r2SCAN+rVV10 gives the reaction Si-CH3 + H2S → Si-SH + CH4 of one molecule with one Si-CH3 bond in hydrogenated amorphous silicon carbonitride (SiCN:H) with 39% H (modelled as Si36N22C28H54) (at one 1.87 Å bond picked for a low transition state, with the attacked Si bonded to 1 N and 3 C, and the leaving C to 3 H and 1 Si at angles of 111°, 111° and 112° to the bond) (remark: not checked against measurements; the glass is a bond-switching model) an encounter complex energy relative to the infinitely separated molecule and glass of -0.30 eV.
rev-vdW-DF2 on r2SCAN+rVV10 geometries gives the reaction Si-O + HF → Si-F + H-O of one molecule with one Si-O bond in amorphous carbon-doped silicon oxide (SiCOH) with a methyl/Si molar ratio of unity (represented by Si22C22O33H66) (one site picked for a low-lying TS, d(Si–O) = 1.64 Å, ∠Si–O–Si = 137°, attacked Si bound to 2 O + 2 C, leaving O to 2 Si) (remark: not checked against measurements; the glass is a bond-switching model) an encounter complex energy relative to the infinitely separated molecule and glass of -0.46 eV.